Calculated properties

According to SCAN, ordered PbZr0.5Hf0.25Ti0.25O3 (space group Amm2) (remark: doubtful: it includes the strain energy of another functional's geometry) has an excess enthalpy over a mechanical mixture of Pmm2 Pb2ZrTiO6 and Pmm2 Pb2ZrHfO6 of 4.373 meV per atom.